Computed values

According to DFT (r2SCAN), GaAs in F-43m (under uniaxial strain perpendicular to (100), in-plane lattice parameters fixed) has a distance between the Ga-As neighbours that the load stretches most (at 33% tensile strain) of 2.752 Å, a distance between the Ga-As neighbours that the load stretches most (at 36% tensile strain) of 2.781 Å, a distance between the Ga-As neighbours that the load stretches most (at 39% tensile strain) of 2.811 Å and a distance between the Ga-As neighbours that the load stretches most (at 42% tensile strain) of 2.841 Å.